Computed values

Formula  Case  Theory  Remark  Result
pristine Ru(0001)  reaction Ti(NMe2)4 → Ti(NMe2)3* + NMe2* (Ti(NMe2)4 = tetrakis(dimethylamido)titanium) at a full inhibitor layer of acetylacetone (enol) (bound by Hacac → C5H7O2* + ½ H2; 2.5 per nm²), simulation cell cross-section 1.57 nm²  optB88-vdW//r2SCAN+rVV10  not checked against measurements; the inhibitors move aside, over an unknown barrier  reaction energy (from the separated reactants to the adsorbed products) 0.32 eV
decomposition of surface-bound Al(CH3)2Br to surface-bound Al(CH3)2 and bromine adatom on Mo(111)  -  r2SCAN+rVV10//rev-vdW-DF2  this method puts whole depositions too far uphill  reaction energy (each species adsorbed separately) -0.31 eV